[HSE06@PBE] epsilon-gallium selenide, two-dimensional structure, 3 layers: electron affinity χ = 3.7 eV [measured: GaSe (phase not stated): electron affinity = 3.35 eV]